At the r²SCAN+D4 level, rhombohedral SrCdS2O8 (space group R-3, no. 148) shows a computed E_gap of 5.32 eV.
According to HSE06, orthorhombic GeSiO4 (space group Cmmm, no. 65) has a computed E_gap of 5.29 eV.
At the r²SCAN+SOC level, trigonal Ba3P2O2Se6 (space group P-3m1, no. 164) (-0.75% biaxial strain in the (0001) plane) shows a computed E_gap of 1.41 eV.
At the PBEsol level, rhombohedral SnGeSi3 (space group R3m, no. 160) shows a computed E_gap of 0.00 eV.
At the HSE06 level, CrPt3 (space group Pm-3m) (on the lattice of CrAu3) shows a computed E_gap of 0.00 eV.
At the LAK level, tetragonal Cs2SnCl4Br2 (space group I4/mmm, no. 139) shows a computed E_gap of 2.57 eV.
At the LDA level, rhombohedral Ga3Al2As2Sb3 (space group R3m, no. 160) shows a computed E_gap of 0.23 eV.
At the r²SCAN0 level, tetragonal MgAg2SnSe4 (space group I-4, no. 82) shows a computed E_gap of 2.03 eV.
At the HSE06 level, orthorhombic Hf2SnGeO8 (space group C222, no. 21) shows a computed E_gap of 4.78 eV.
At the DD-r²SCANH level, orthorhombic SbTaO4 (space group Pnc2, no. 30) shows a computed E_gap of 4.46 eV. Measurements on SbTaO4 (phase not stated) find a band gap of 3.7 eV (powder).
According to r²SCAN, tetragonal Mg2SSe (space group P-4m2, no. 115) (-2.4% uniaxial strain along [001]) has a computed E_gap of 3.52 eV.
At the HSE06 level, TaHfInC (space group P-3m1) (on the lattice of TaNbInC) shows a computed E_gap of 0.00 eV.
According to LDA+SOC, hexagonal Ag2Cu (space group P6_3/mmc, no. 194) has a computed E_gap of 0.00 eV.
At the PBEsol+DMFT level, sulvanite-type Cu3VTe4 (space group P-43m) shows a computed E_gap of 0.46 eV.
According to HSE06, orthorhombic In2Ga3P3TeSe2 (space group Pmm2, no. 25) (remark: doubtful) has a computed E_gap of 0.37 eV.
According to PBEsol, monoclinic Cs2SrMg2S4 (space group C2/m, no. 12) (+0.8% biaxial strain in the (001) plane) has a computed E_gap of 2.65 eV.